MoS₂Se₄Ti₂ [#156] was studied in HSE, where its calculated minimum direct band gap equals 1.290 eV.